Calculated properties

formula	space group	case	functional	remark	result
Co1 Ni2 Pd1	R3m	-	HISS	doubtful: the cell isn't fully relaxed	calculated band gap 0.00 eV
Ag1 Br6 Ca2 Li1	R3	-	PBEsol	-	static dielectric constant 8.8
Ge1 Ni1 Ti1	Pnma	-	HSE06	doubtful: it includes the strain energy of another functional's geometry	formation energy -0.73 eV/atom
Ge1 Mg2 Si1 Sr2	P4mm	-	LDA	-	density of states within about 0.2 eV of the Fermi level 0.113 states/eV per atom
Ag1 Sc1 Si1 Sn1	Pmmm	-	PBEsol	-	formation energy -0.35 eV/atom
Ge1 Hf3 O8	Pmmm	-	BEEF-vdW	-	formation energy -3.03 eV/atom
Cs1 In2	Imma	-	PBEsol	without LO-TO splitting	highest zone-center phonon 114 cm-1
Al1 Co2 Ni1 Pt1 Si1	I2₁2₁2₁	-1.5% equibiaxial strain in (100), other strain components zero	PBEsol	-	density of states within about 0.4 eV of the Fermi level 0.951 states/eV per atom; energy relative to the unstrained cell 7.671 meV/atom; mean in-plane stress, positive in tension -6.498 GPa
Ca1 O6 Pb2 W1	C2/m	-	r²SCAN	-	formation energy -2.17 eV/atom
Ag1 Ga1 O8 Se2	C2/m	fixed AgAlSe₂O₈ cell	DD-PBE0	-	calculated band gap 4.47 eV
Al2 W1 Zn1	I-4m2	P = 10 GPa	r²SCAN	-	lattice constant a 3.637 Å; lattice constant c 8.294 Å; density 9.178 g/cm³; mean distance to the nearest neighbour 2.572 Å; shortest distance from Zn to its first shell of neighbours 2.572 Å; longest distance from Zn to its first shell of neighbours 2.758 Å
Cl4 Cs2 Yb1	I4/mmm	+1.5% equibiaxial strain in (001), other strain components zero	SevenNet-0+D3(BJ) (machine-learned potential)	-	energy relative to the unstrained cell 2.573 meV/atom; mean in-plane stress, positive in tension 0.767 GPa
Al1 Cd2 Li1 Se4	I-4	P = 2 GPa	HLE16	-	mean electronic relative permittivity 4.576; long-wavelength refractive index (mean over directions) 2.139; birefringence (extraordinary less ordinary index) -0.029
Au1 Ba2 In3	Cm	ε_biax = +3% in the (001) plane	HSE06	-	volume 32.5 Å³/atom
rock-salt GaTe	Fm-3m	-2% uniaxial strain along [111]	PET-OMat-S (machine-learned potential)	-	lowest optical phonon at the zone centre (negative if imaginary) 72.70 cm⁻¹
Ir1 K1 Se2	R3m	-	PET-OMat-S (machine-learned potential)	-	volume 23.7 Å³/atom